r2SCAN+rVV10 gives AlAuB$_4$Cd$_4$F$_{28}$ [P$\bar{1}$] a total magnetic moment per atom of 0.0 μB/atom.
DFT-r2SCAN predicts that BeLi$_2$Pd$_2$ [Immm] has a total magnetic moment per atom of 0.0 μB/atom.
r2SCAN+rVV10 predicts that Bi$_4$O$_7$ [P$\bar{1}$] has a total magnetic moment per atom of 0.0 μB/atom.
r2SCAN+rVV10 predicts that Bi$_2$O$_7$Se [P2$_1$/c] has a total magnetic moment per atom of 0.0 μB/atom.
DFT-r2SCAN predicts that KPt4Zn2 [P4/mmm] has a total magnetic moment per atom of 0.0 μB/atom.
DFT-r2SCAN gives AsZr$_3$ [P4$_2$/n] a total magnetic moment per atom of 0.0 μB/atom.
DFT-r2SCAN predicts that BeO$_2$Zn [I$\bar{4}$2d] has a total magnetic moment per atom of 0.0 μB/atom.
DFT-r2SCAN predicts that SrW2O7 [P-1] has a total magnetic moment per atom of 0.0 μB/atom.
DFT-r2SCAN predicts that N$_{21}$Na$_6$Ti$_{14}$ [P$\bar{3}$] has a total magnetic moment per atom of 0.0 μB/atom.
DFT-PBEsol predicts that In$_2$S$_3$ (indium(III) sulfide) [Pbcn] has a total magnetic moment per atom of 0.0 μB/atom.
r2SCAN+rVV10 predicts that Cl$_8$In$_2$Mn$_3$ [R$\bar{3}$m] has a total magnetic moment per atom of 0.0 μB/atom.
r2SCAN+U gives Ni$_{16}$O$_{32}$Si$_7$U [P$\bar{4}$3m] (remark: the magnetic order is undecided) a total magnetic moment per atom of 0.0 μB/atom.
DFT-HSE06 predicts that HoO$_4$Pa [I4$_1$/amd] (remark: 4f moments left out) has a total magnetic moment per atom of 0.0 μB/atom.
DFT-r2SCAN predicts that BiMnPd$_6$ [R$\bar{3}$m] (remark: the magnetic order is undecided) has a total magnetic moment per atom of 0.6 μB/atom.
DFT-r2SCAN predicts that Chevrel-phase lanthanum molybdenum sulfide has a total magnetic moment per atom of 0.0 μB/atom.
DFT-r2SCAN predicts that ordered BeGe$_{0.4}$Si$_{0.6}$N$_2$ [P2$_1$] has a total magnetic moment per atom of 0.0 μB/atom.